Calculated properties

Mg1 Sb2 Sr2 [No. 36]
functional: r²SCAN
electron effective mass: 0.31 electron masses

Pb5 S3 Se3 Sn1 [No. 8]
functional: r²SCAN
electron effective mass: 0.16 electron masses

Pb6Se5Te [P-3m1]
functional: MS0
remark: doubtful
electron effective mass: 0.14 electron masses

Cd1 Ge1 Hg1 Te4 [No. 5]
functional: HSE
electron effective mass: 0.15 electron masses

Al1 Ge1 O3 [No. 162]
functional: GGA-PBEsol
electron effective mass: 0.40 electron masses

Y4Hf3O12 [P-1]
functional: r²SCAN
remark: doubtful
electron effective mass: 1.48 electron masses

CdHg2Zn2Te5 [R3m]
functional: r²SCAN
electron effective mass: 0.04 electron masses

As4 Ba1 Cd2 Cs4 Sr1 [No. 121]
functional: rMS-RPBEl
electron effective mass: 0.16 electron masses

PbCd3S4 [Cm]
functional: GGA-PBEsol
electron effective mass: 0.37 electron masses

Ga1 Nb1 O4 [No. 30]
functional: r²SCAN
remark: doubtful
electron effective mass: 2.31 electron masses

Lu3 N12 W4 Y1 [No. 5]
functional: optPBE-vdW
electron effective mass: 1.36 electron masses

Ag4 Hg2 I4 S1 Se1 [No. 8]
functional: MGGAC
electron effective mass: 0.29 electron masses